Computed values

Q: What does PBEsol + dilute-defect thermodynamics give for WSi2 (tungsten disilicide) in I4/mmm (0.2 at.% excess Si) (remark: the same calculation in r2SCAN missed its lab check on diffusion in compounds; a lower path may exist; may not be converged with the cell's size)?
A: The apparent c-axis diffusion activation energy at 300 °C, Si antisite–vacancy complex mechanism, formation plus migration is 7.26 eV, the apparent c-axis diffusion activation energy at 300 °C, W antisite–vacancy complex mechanism, formation plus migration is 12.31 eV, the effective diffusion activation energy parallel to c at 300 °C, divacancy mechanism, including formation and migration terms is 8.11 eV and the c-axis effective activation energy for diffusion mediated by W interstitials at 300 °C, E_f + Em is 14.16 eV.